First-principles data

When beryllium zinc boride (BeZnB) (F-43m) is calculated with PBEsol, the density of states within about 0.2 eV of the Fermi level is 0.266 states/eV per atom, the mean Fermi velocity is 9.918 10⁵ m/s, the shear modulus (Hill average) is 92.75 GPa, the Young's modulus (Hill average) is 228.7 GPa, the elastic constant C11 is 261.8 GPa and the elastic constant C12 is 83.22 GPa.
When the V-Ni compound VNi5 (Cmmm) is calculated with LDA, the density of states within about 0.2 eV of the Fermi level is 1.067 states/eV per atom.
When the Mg-Au-In compound Mg3Au2In (P4/mmm) is calculated with r²SCAN+SOC, the density of states within about 0.2 eV of the Fermi level is 0.255 states/eV per atom.
We ran HSE06 on the Ni-Au-Sn compound NiAuSn4 (P4/mmm) and found that its density of states within about 0.2 eV of the Fermi level is 0.351 states/eV per atom.
We ran HSE06 on lanthanum cobalt gallium boride (LaCo2Ga2B) (P4/mmm) and found that its density of states within about 0.2 eV of the Fermi level is 0.269 states/eV per atom, its spin polarisation near the Fermi level is 61.97 % and its largest spin moment on one atom is 1.397 μB.
We ran SCAN+rVV10 on MgY3C (Pm-3m) and found that its density of states within about 0.2 eV of the Fermi level is 1.244 states/eV per atom.
When the La-Pt-Sn compound LaPtSn (P-6m2) (-3.6% (11-20) biaxial strain) is calculated with HSE06, the density of states within about 0.2 eV of the Fermi level is 0.283 states/eV per atom, the mean Fermi velocity is 6.612 10⁵ m/s and the mean in-plane stress, positive in tension is -4.702 GPa.
We ran PBEsol+SOC on the Pt-Au compound PtAu (R-3m) (lattice fixed to that of PtPd) and found that its density of states within about 0.2 eV of the Fermi level is 0.529 states/eV per atom and its mean Fermi velocity is 6.290 10⁵ m/s.
When the Ru-Cu-Al compound Ru2CuAl6 (P-3m1) is calculated with rVV10, the density of states within about 0.2 eV of the Fermi level is 0.447 states/eV per atom.
We ran HSE06 on the V-Ni-Pt compound V6NiPt (Pm-3) (lattice fixed to that of Ta6NiPt) and found that its density of states within about 0.2 eV of the Fermi level is 0.974 states/eV per atom.
When D022 VNi3 (uniaxial strain ∥ [001]: +1.6%, transverse dimensions constant) is calculated with r²SCAN-L, the density of states within about 0.2 eV of the Fermi level is 0.701 states/eV per atom, the mean Fermi velocity is 2.651 10⁵ m/s, the energy relative to the unstrained cell is 3.117 meV/atom and the uniaxial stress, positive in tension is 5.028 GPa.
When Ti2VAlN2 (Imm2) is calculated with LDA (remark: doubtful: the average over energy may be far from the value at the Fermi level itself, and can even change the other way), the density of states within about 0.2 eV of the Fermi level is 0.638 states/eV per atom.
When ordered Zr0.25Ti0.75Si (Cm) (+2% uniaxial deformation along [100]) is calculated with WC, the density of states within about 0.2 eV of the Fermi level is 0.377 states/eV per atom, the energy relative to the unstrained cell is 3.023 meV/atom and the uniaxial stress, positive in tension is 3.132 GPa.
We ran LDA on the Hf-Zr-Ru compound HfZr2Ru3 (P4/mmm) (-4.5% uniaxial deformation along [001]) and found that its density of states within about 0.2 eV of the Fermi level is 0.353 states/eV per atom.
We ran PBEsol on yttrium chromium nitride (Y2CrN) (R-3m) (+3% (0001) biaxial strain) and found that its density of states within about 0.2 eV of the Fermi level is 0.697 states/eV per atom, its mean Fermi velocity is 2.812 10⁵ m/s, its spin polarisation near the Fermi level is 20.03 %, its largest spin moment on one atom is 3.597 μB, its energy relative to the unstrained cell is 17.49 meV/atom and its mean in-plane stress, positive in tension is 4.955 GPa.
When Ba3La (P-6m2) is calculated with vdW-DF3-opt1, the density of states within about 0.2 eV of the Fermi level is 1.437 states/eV per atom and the mean Fermi velocity is 2.249 10⁵ m/s.
We ran HSE12 on lead germanide (PbGe) (C2/m) (under 2 GPa) and found that its density of states within about 0.2 eV of the Fermi level is 0.059 states/eV per atom.
When barium copper germanide (BaCuGe3) (I4mm) is calculated with r²SCAN+SOC, the density of states within about 0.2 eV of the Fermi level is 0.198 states/eV per atom.
When nickel monogermanide (NiGe) (P4/nmm) (-1.5% (110) biaxial strain) is calculated with SCAN+rVV10, the density of states within about 0.2 eV of the Fermi level is 0.291 states/eV per atom, the mean Fermi velocity is 6.204 10⁵ m/s, the energy relative to the unstrained cell is 7.397 meV/atom and the mean in-plane stress, positive in tension is -6.778 GPa.
We ran LDA on Ta4NbW (C2/m) (+1.6% biaxial strain in the (010) plane) and found that its density of states within about 0.2 eV of the Fermi level is 1.196 states/eV per atom.
We ran SCAN on platinum telluride (PtTe3) (P4/mmm) and found that its density of states within about 0.2 eV of the Fermi level is 0.463 states/eV per atom.
We ran LDA (VWN)+SOC on the Mg-Ti-Mo compound MgTi2Mo (P4/mmm) and found that its density of states within about 0.2 eV of the Fermi level is 1.089 states/eV per atom and its mean Fermi velocity is 2.526 10⁵ m/s.
We ran HSE06 on WPt2Cu (P4/mmm) (+1.5% biaxial strain in the (100) plane, other dimensions held) and found that its density of states within about 0.2 eV of the Fermi level is 0.297 states/eV per atom, its mean Fermi velocity is 7.622 10⁵ m/s, its energy relative to the unstrained cell is 10.77 meV/atom and its mean in-plane stress, positive in tension is 7.673 GPa.
When Sn2C3Si3 (R3m) is calculated with HSE06, the density of states within about 0.2 eV of the Fermi level is 0.193 states/eV per atom.